Computed values

compound  symmetry  theory  result
hexagonal AlInLa  P-6m2, #187  PET-OMat-S (machine-learned potential)  isotropic shear modulus μ (Hill approximation) 38.18 GPa; Young's modulus (Voigt–Reuss–Hill average) 92.46 GPa; C11 122.2 GPa; C12 32.30 GPa; C13 38.36 GPa; C33 53.49 GPa
cubic Co3CuMo4Nb4Ti4  P-43m, #215  MACE-MPA-0 (machine-learned potential)  atomic volume 15.2 Å³ per atom